NTi₆Y₂ [P-3m1, no. 164], at a pressure of 3 GPa | r2SCAN | dilatation ΔV/V: -3.423 %
Ru4FeAl3 [P4/mmm], -2.25% uniaxial strain along [001], other dimensions held | PET-OMat-S (machine-learned potential) | strain energy E_s: 6.850 meV/atom | longitudinal stress in uniaxial tension (+) or compression (−): -7.547 GPa